[r2SCAN] Ti2ZnN MAX phase, Bi incorporated on the Zn sublattice, 1 in 8: substitution energy = -0.33 eV
[HSE06] chalcopyrite AgGaTe2: calculated widest gap near the Fermi level = 1.221 eV, calculated gap between filled and empty levels = 1.221 eV; vs experiment: band gap = 1.32 eV (chalcopyrite, direct)